We ran r2SCAN on monoclinic Li2CaCeS4 [P2/m] and found that its density-of-states mass of conduction electrons is 39 mₑ, its Nc at room temperature is 6.1e+21 cm⁻³, its gap to the next-higher conduction band is 0.00 eV, its mh is 1.7 mₑ, its density-of-states mass md* for holes is 4.8 mₑ and its effective density of states for holes at room temperature is 2.7e+20 cm⁻³.
We ran r2SCAN+rVV10 on tetragonal Ba4Ga2Te2S5 [P4/mbm] and found that its density-of-states mass of conduction electrons is 0.91 mₑ, its Nc at room temperature is 2.2e+19 cm⁻³, its gap to the next-higher conduction band is 0.01 eV, its mh is 0.80 mₑ, its density-of-states mass md* for holes is 2.5 mₑ and its effective density of states for holes at room temperature is 1e+20 cm⁻³.